Simulation summary

When Bi3O2(PO4)2 (P-1) is calculated with r²SCAN, the density of states at the Fermi level is 0.25 per eV per atom.
When Cu2ZrSeS2 (C2/m, No. 12) is calculated with r2SCAN shifted to the HSE06 gap, the n (λ = 589 nm, E at 5° to a) is 3.55, the n (E ∥ b, λ = 589 nm) is 3.65 and the 589 nm index of refraction with vibration direction nearly normal to (001) is 3.68.
When BaLaCuO2(BO3) (P4bm, No. 100) is calculated with r²SCAN, the Ba 5p electron count per atom (filled states) is 5.9, the DOS-weighted average of E − E_VBM over occupied Ba 5p states is -11.62 eV, the La 5d electron count per atom (filled states) is 1.2, the DOS-weighted average of E − E_VBM over occupied La 5d states is -3.57 eV, the La 4f electron count per atom (filled states) is 0.2 and the DOS-weighted average of E − E_VBM over occupied La 4f states is -2.45 eV.
When Sc12Ni6Al (Im-3, No. 204) is calculated with r²SCAN, the logarithmic volume derivative of the magnetic moment is 0.59 and the modulus of hydrostatic compression is 81.3 GPa.
We ran r²SCAN on Cu2GaS3 (Cc) and found that its mean energy of the filled sulfur 3p states measured from the Fermi level is -3.80 eV.
Measurements on GeSe (Pnma) find a formation enthalpy of -50.3 kJ/mol (298.15 K). We ran r2SCAN+rVV10 on GeSe (I4/m, No. 87) and found that its formation enthalpy is -0.1 eV per atom.
We ran r2SCAN+U+rVV10 on RbBa2CrBr8 (P2/m, No. 10) and found that its hole mass 2° off the a-axis is 0.92 mₑ and its hole effective mass m_h* at 2° from the (001) normal is 25 mₑ.
We ran r2SCAN+U on Ca3Ni2O7 (Cmc2_1, No. 36) and found that its elastic shear modulus is 61.9 GPa, its Young's modulus (Y) is 160 GPa, its Poisson's ratio is 0.29, its mass density is 4.42 g/cm^3, its modulus of hydrostatic compression is 123 GPa and its universal anisotropy index A^U is 0.50.
We ran r²SCAN on MgPdAu2 (I-4m2, No. 119) and found that its resistivity–mean free path product along the worst axis is 16.3 ×10⁻¹⁶ Ω m².
We ran r2SCAN+rVV10 on K3Ta2S11 (C2/c, No. 15) and found that its shortest S–S distance is 2.08 Å, its shortest Ta–S bond length is 2.23 Å and its shortest K–S bond length is 3.20 Å.
We ran r²SCAN on TiMo7 (P4/mmm, No. 123) and found that its Ti 3d partial density of states at the Fermi level per eV per Ti atom is 0.38 and its Mo 4d partial density of states at the Fermi level per eV per Mo atom is 0.41.
When La2MgFeO6 (C2/m) is calculated with r2SCAN+U, the bulk modulus divided by modulus of rigidity is 2.05, the speed of sound (longitudinal) is 6.27 km/s, the transverse speed of sound is 3.41 km/s, the v_m is 3.81 km/s, the Debye temperature θ_D is 495 K and the minimum lattice thermal conductivity is 1.4 W/m-K.
When VMo2Al (P42/mmc) is calculated with r²SCAN, the real dielectric function ε_1(633 nm) is 3.5 and the ε″(633 nm) is 31.
We ran r²SCAN on Sc2HfGaC (P4/mmm, No. 123) and found that its mean atomic volume is 18 Å^3/atom.
We ran r²SCAN on CaMg3Rh4 (P4/mmm, No. 123) and found that its principal component of the electric field gradient at the calcium site is -0.01 ×10²¹ V/m², its principal component of the electric field gradient at the rhodium site is -1.77 ×10²¹ V/m² and its electric field gradient asymmetry η at the rhodium nucleus is 0.50.
When CaCo5P3 (Cmcm, No. 63) is calculated with r²SCAN, the mean atomic volume is 13 Å^3/atom.